Crystal	System	Method	Remark	Shortest bond length Ti-Si [Å]	Longest bond length Ti-Si [Å]	Bond length Ti-O (to the adsorbate) [Å]
clean C54-TiSi$_2$(001)	surface Ti atom (bonded to 4 Si, and to O of the adsorbate; 0.2 Å above the adsorbate-free surface's top heavy atom) beside reacted O3 (split into 3 × O (on Si and Ti)), coverage 0.64 per nm²	r2SCAN+rVV10	the thin slab distorts; the surface is metastable, as it has a lower form; other products may be lower	2.48	2.69	1.86